First-principles data

crystal & system & method & remark & dissociation energy D_0 [eV] \\
\hline
the gas-phase dissociation TaHF2⁺ → TaHF + F⁺ & - & ωB97M-V//ωB97X-D3(BJ) & not checked against measurements; a ground state's spin is unsure & 16.25 \\
reaction CF$_3$CF$_2$CHF$_2$⁺(g) → CHF$_2$CFCF$_3$(g) + F⁺(g) & parent molecule: 1,1,1,2,2,3,3-heptafluoropropane & ωB97M-V//ωB97X-D3(BJ) & not checked against measurements & 10.69 \\
gas-phase dissociation ZnEt(NMe2)⁺ → ZnEt + NMe2⁺ & - & ωB97M-V//ωB97X-D3(BJ) & not checked against measurements; unsure, as CCSD(T) disagrees; a structure keeps a stray imaginary mode; a ground state's spin is unsure; the ion is taken intact, though it has a lower isomer & 4.44 \\
gas-phase dissociation CF3CH=CHCF3⁺ → CF3CHCH⁺ + CF3 & parent molecule: (E)-1,1,1,4,4,4-hexafluoro-2-butene & ωB97M-V//ωB97X-D3(BJ) & not checked against measurements & 2.43 \\
the gas-phase dissociation InH(OMe)2⁻ → In(OMe)2 + H⁻ & - & ωB97M-V//ωB97X-D3(BJ) & not checked against measurements & 3.16 \\
gas-phase elimination of an atomic iodine anion from TiCl$_3$I⁻ to leave TiCl$_3$ & - & ωB97M-V//ωB97X-D3(BJ) & not checked against measurements; unsure, as CCSD(T) disagrees & 2.35 \\
the gas-phase dissociation CCl⁺ → C⁺ + Cl & - & ωB97M-V//ωB97X-D3(BJ) & not checked against measurements & 6.70 \\
reaction MoCl$_3$I⁺(g) → MoCl$_3$⁺(g) + I(g) & - & ωB97M-V//ωB97X-D3(BJ) & not checked against measurements & 2.32 \\
breakup of the free Ge(SiCl$_3$)Cl$_3$⁻ ion into separated GeCl$_3$ and SiCl$_3$⁻ fragments & - & ωB97M-V//ωB97X-D3(BJ) & not checked against measurements & 1.75 \\
the gas-phase dissociation CoHCl⁺ (rearranged) → CoH⁺ + Cl & - & ωB97M-V//ωB97X-D3(BJ) & not checked against measurements & 3.52 \\
gas-phase dissociation SnMeF2⁺ → SnMeF + F⁺ & - & ωB97M-V//ωB97X-D3(BJ) & not checked against measurements & 12.64 \\
gas-phase dissociation ZnH(OSiMe3)⁻ → ZnH + OSiMe3⁻ & - & ωB97M-V//ωB97X-D3(BJ) & not checked against measurements & 1.69 \\
the gas-phase dissociation ScCl2(OEt)⁺ → ScCl2⁺ + OEt & - & ωB97M-V//ωB97X-D3(BJ) & not checked against measurements; a structure keeps a stray imaginary mode & 2.29 \\
the gas-phase dissociation InCl2(OCH2CF3)⁺ → InCl(OCH2CF3) + Cl⁺ & - & ωB97M-V//ωB97X-D3(BJ) & not checked against measurements & 6.91 \\
dissociation of Cr(CO)$_6$⁺ into Cr(CO)$_5$ and CO⁺ in the gas phase & - & ωB97M-V//ωB97X-D3(BJ) & not checked against measurements; far from the other functionals; the double hybrid and the other functionals disagree; may be wrong, to judge by measurements & 8.10 \\
the gas-phase dissociation AgCl(NH3)⁺ → AgCl⁺ + NH3 & - & ωB97M-V//ωB97X-D3(BJ) & not checked against measurements & 1.91 \\
reaction InCl$_2$I⁺(g) → InCl$_2$(g) + I⁺(g) & - & ωB97M-V//ωB97X-D3(BJ) & not checked against measurements & 3.23 \\
reaction WO$_2$(NH$_2$)⁺(g) → WO(NH$_2$)⁺(g) + O(g) & - & ωB97M-V//ωB97X-D3(BJ) & not checked against measurements; a ground state's spin is unsure & 6.34 \\
reaction InH(OH)⁺(g) → In(OH)(g) + H⁺(g) & - & ωB97M-V//ωB97X-D3(BJ) & not checked against measurements & 7.27 \\
gas-phase dissociation B(NH3)⁻ (in loosely held pieces) → B⁻ + NH3 & - & ωB97M-V//ωB97X-D3(BJ) & not checked against measurements & 3.98 \\
the gas-phase dissociation Ni(MeCp)(allyl)⁻ → Ni(MeCp) + allyl⁻ & - & ωB97M-V//ωB97X-D3(BJ) & not checked against measurements & 2.86 \\
dissociation of VO(OH)$_3$⁺ into VO(OH)$_2$ and OH⁺ in the gas phase & - & ωB97M-V//ωB97X-D3(BJ) & not checked against measurements; unsure, as CCSD(T) disagrees & 5.77 \\
gas-phase dissociation MoO2Cl(OiPr)⁺ → MoO2(OiPr)⁺ + Cl & - & ωB97M-V//ωB97X-D3(BJ) & not checked against measurements; the ion is at best metastable & 2.50 \\
the gas-phase dissociation Hf(NH2)2(NMe2)⁻ → Hf(NH2)(NMe2) + NH2⁻ & - & ωB97M-V//ωB97X-D3(BJ) & not checked against measurements & 3.78 \\